First-principles data

crystal, space group, method, result
Y5ZnIn4, P4/mmm, r2SCAN, plasma energy ħω_p 3.22 eV; Fermi velocity v_F (rms) 4.90 ×10⁵ m/s; electrical resistivity times electron MFP 28.0 ×10⁻¹⁶ Ω m²; lowest Drude plasma frequency 2.09 eV; maximum plasma frequency 3.66 eV; electrical resistivity times electron mean free path (ρ·λ) for transport along the best axis 21.4 ×10⁻¹⁶ Ω m²
Sr2Pt4Al5, Fmmm, r2SCAN, plasma energy ħω_p 3.38 eV; Fermi velocity v_F (rms) 5.17 ×10⁵ m/s; electrical resistivity times electron MFP 24.5 ×10⁻¹⁶ Ω m²; lowest Drude plasma frequency 2.86 eV; maximum plasma frequency 3.80 eV; electrical resistivity times electron mean free path (ρ·λ) for transport along the best axis 19.6 ×10⁻¹⁶ Ω m²
SrCu2GaAl, P4/nmm, r2SCAN, plasma energy ħω_p 5.46 eV; Fermi velocity v_F (rms) 6.88 ×10⁵ m/s; electrical resistivity times electron MFP 12.0 ×10⁻¹⁶ Ω m²; lowest Drude plasma frequency 4.41 eV; maximum plasma frequency 5.92 eV; electrical resistivity times electron mean free path (ρ·λ) for transport along the best axis 9.94 ×10⁻¹⁶ Ω m²
TaFeP, Pnma, r2SCAN, plasma energy ħω_p 1.88 eV; Fermi velocity v_F (rms) 2.70 ×10⁵ m/s; electrical resistivity times electron MFP 38.5 ×10⁻¹⁶ Ω m²; lowest Drude plasma frequency 1.65 eV; maximum plasma frequency 2.12 eV; electrical resistivity times electron mean free path (ρ·λ) for transport along the best axis 30.9 ×10⁻¹⁶ Ω m²
Zr2Rh3Al, P6_3/mmc, r2SCAN, plasma energy ħω_p 3.61 eV; Fermi velocity v_F (rms) 3.56 ×10⁵ m/s; electrical resistivity times electron MFP 14.4 ×10⁻¹⁶ Ω m²; lowest Drude plasma frequency 2.93 eV; maximum plasma frequency 4.69 eV; electrical resistivity times electron mean free path (ρ·λ) for transport along the best axis 9.26 ×10⁻¹⁶ Ω m²
Zr8C3O2, C2/m, r2SCAN, plasma energy ħω_p 2.45 eV; Fermi velocity v_F (rms) 2.63 ×10⁵ m/s; electrical resistivity times electron MFP 22.9 ×10⁻¹⁶ Ω m²; lowest Drude plasma frequency 1.84 eV; maximum plasma frequency 2.99 eV; electrical resistivity times electron mean free path (ρ·λ) for transport along the best axis 15.4 ×10⁻¹⁶ Ω m²
YCrIn5, P4/mmm, r2SCAN, plasma energy ħω_p 5.14 eV; Fermi velocity v_F (rms) 8.13 ×10⁵ m/s; electrical resistivity times electron MFP 16.1 ×10⁻¹⁶ Ω m²; lowest Drude plasma frequency 5.00 eV; maximum plasma frequency 5.39 eV; electrical resistivity times electron mean free path (ρ·λ) for transport along the best axis 15.0 ×10⁻¹⁶ Ω m²
CaMgCuGa, C2/m, r2SCAN, plasma energy ħω_p 4.34 eV; Fermi velocity v_F (rms) 6.52 ×10⁵ m/s; electrical resistivity times electron MFP 18.0 ×10⁻¹⁶ Ω m²; lowest Drude plasma frequency 3.80 eV; maximum plasma frequency 4.79 eV; electrical resistivity times electron mean free path (ρ·λ) for transport along the best axis 14.8 ×10⁻¹⁶ Ω m²
La2AgZn3In4, P-4m2, r2SCAN, plasma energy ħω_p 4.47 eV; Fermi velocity v_F (rms) 7.16 ×10⁵ m/s; electrical resistivity times electron MFP 18.1 ×10⁻¹⁶ Ω m²; lowest Drude plasma frequency 4.01 eV; maximum plasma frequency 4.69 eV; electrical resistivity times electron mean free path (ρ·λ) for transport along the best axis 16.4 ×10⁻¹⁶ Ω m²
BaSn3Sb2, C2/m, r2SCAN+rVV10, plasma energy ħω_p 2.72 eV; Fermi velocity v_F (rms) 4.90 ×10⁵ m/s; electrical resistivity times electron MFP 35.7 ×10⁻¹⁶ Ω m²; lowest Drude plasma frequency 1.62 eV; maximum plasma frequency 3.30 eV; electrical resistivity times electron mean free path (ρ·λ) for transport along the best axis 25.6 ×10⁻¹⁶ Ω m²
TiV4Ru5, P4/mmm, r2SCAN, plasma energy ħω_p 4.66 eV; Fermi velocity v_F (rms) 3.55 ×10⁵ m/s; electrical resistivity times electron MFP 9.11 ×10⁻¹⁶ Ω m²; lowest Drude plasma frequency 3.92 eV; maximum plasma frequency 4.98 eV; electrical resistivity times electron mean free path (ρ·λ) for transport along the best axis 7.75 ×10⁻¹⁶ Ω m²
LaCe2Cu4Si4, Immm, r2SCAN, plasma energy ħω_p 2.11 eV; Fermi velocity v_F (rms) 2.27 ×10⁵ m/s; electrical resistivity times electron MFP 29.8 ×10⁻¹⁶ Ω m²; lowest Drude plasma frequency 1.74 eV; maximum plasma frequency 2.38 eV; electrical resistivity times electron mean free path (ρ·λ) for transport along the best axis 26.0 ×10⁻¹⁶ Ω m²
Cu5Au2Zn4, C2/m, r2SCAN, plasma energy ħω_p 7.65 eV; Fermi velocity v_F (rms) 10.5 ×10⁵ m/s; electrical resistivity times electron MFP 9.21 ×10⁻¹⁶ Ω m²; lowest Drude plasma frequency 7.19 eV; maximum plasma frequency 7.96 eV; electrical resistivity times electron mean free path (ρ·λ) for transport along the best axis 8.67 ×10⁻¹⁶ Ω m²
Bi3Te4, R-3m, r2SCAN+rVV10, plasma energy ħω_p 3.61 eV; Fermi velocity v_F (rms) 6.06 ×10⁵ m/s; electrical resistivity times electron MFP 24.9 ×10⁻¹⁶ Ω m²; lowest Drude plasma frequency 2.55 eV; maximum plasma frequency 4.04 eV; electrical resistivity times electron mean free path (ρ·λ) for transport along the best axis 21.0 ×10⁻¹⁶ Ω m²
Ta2AlB, P63/mmc, r2SCAN, plasma energy ħω_p 4.16 eV; Fermi velocity v_F (rms) 6.46 ×10⁵ m/s; electrical resistivity times electron MFP 19.3 ×10⁻¹⁶ Ω m²; lowest Drude plasma frequency 4.03 eV; maximum plasma frequency 4.23 eV; electrical resistivity times electron mean free path (ρ·λ) for transport along the best axis 18.6 ×10⁻¹⁶ Ω m²
Tl2AgCuF8, P-1, r2SCAN+U, plasma energy ħω_p 1.82 eV; Fermi velocity v_F (rms) 4.11 ×10⁵ m/s; electrical resistivity times electron MFP 64.4 ×10⁻¹⁶ Ω m²; lowest Drude plasma frequency 0.85 eV; maximum plasma frequency 2.32 eV; electrical resistivity times electron mean free path (ρ·λ) for transport along the best axis 40.8 ×10⁻¹⁶ Ω m²
FrInTe, Cmcm, r2SCAN+rVV10, plasma energy ħω_p 0.78 eV; Fermi velocity v_F (rms) 5.14 ×10⁵ m/s; electrical resistivity times electron MFP 465 ×10⁻¹⁶ Ω m²; lowest Drude plasma frequency 0.21 eV; maximum plasma frequency 1.30 eV; electrical resistivity times electron mean free path (ρ·λ) for transport along the best axis 181 ×10⁻¹⁶ Ω m²
Th2CmO6, P-3m1, r2SCAN, plasma energy ħω_p 1.21 eV; Fermi velocity v_F (rms) 2.04 ×10⁵ m/s; electrical resistivity times electron MFP 73.3 ×10⁻¹⁶ Ω m²; lowest Drude plasma frequency 0.15 eV; maximum plasma frequency 1.48 eV; electrical resistivity times electron mean free path (ρ·λ) for transport along the best axis 49.2 ×10⁻¹⁶ Ω m²
Sc2ZrAu4Zn2, Amm2, r2SCAN, plasma energy ħω_p 3.04 eV; Fermi velocity v_F (rms) 3.32 ×10⁵ m/s; electrical resistivity times electron MFP 19.4 ×10⁻¹⁶ Ω m²; lowest Drude plasma frequency 2.08 eV; maximum plasma frequency 4.25 eV; electrical resistivity times electron mean free path (ρ·λ) for transport along the best axis 10.1 ×10⁻¹⁶ Ω m²
Nb2CrMn5B2, P4/mbm, r2SCAN, plasma energy ħω_p 2.95 eV; Fermi velocity v_F (rms) 2.58 ×10⁵ m/s; electrical resistivity times electron MFP 16.5 ×10⁻¹⁶ Ω m²; lowest Drude plasma frequency 1.72 eV; maximum plasma frequency 4.50 eV; electrical resistivity times electron mean free path (ρ·λ) for transport along the best axis 8.13 ×10⁻¹⁶ Ω m²
Ti4Se5S, C2/m, r2SCAN, plasma energy ħω_p 2.37 eV; Fermi velocity v_F (rms) 3.28 ×10⁵ m/s; electrical resistivity times electron MFP 30.7 ×10⁻¹⁶ Ω m²; lowest Drude plasma frequency 1.26 eV; maximum plasma frequency 3.34 eV; electrical resistivity times electron mean free path (ρ·λ) for transport along the best axis 16.4 ×10⁻¹⁶ Ω m²
Fe10AlB3, Fm-3m, r2SCAN, plasma energy ħω_p 2.59 eV; Fermi velocity v_F (rms) 2.48 ×10⁵ m/s; electrical resistivity times electron MFP 21.5 ×10⁻¹⁶ Ω m²; current spin polarisation P 53 %
Pd5HgAs, P4/mmm, r2SCAN, plasma energy ħω_p 4.92 eV; Fermi velocity v_F (rms) 6.54 ×10⁵ m/s; electrical resistivity times electron MFP 14.4 ×10⁻¹⁶ Ω m²; lowest Drude plasma frequency 4.83 eV; maximum plasma frequency 5.10 eV; electrical resistivity times electron mean free path (ρ·λ) for transport along the best axis 12.4 ×10⁻¹⁶ Ω m²
ThTc4Ge2, Cmmm, r2SCAN, plasma energy ħω_p 3.08 eV; Fermi velocity v_F (rms) 3.52 ×10⁵ m/s; electrical resistivity times electron MFP 19.4 ×10⁻¹⁶ Ω m²; lowest Drude plasma frequency 1.92 eV; maximum plasma frequency 3.56 eV; electrical resistivity times electron mean free path (ρ·λ) for transport along the best axis 15.1 ×10⁻¹⁶ Ω m²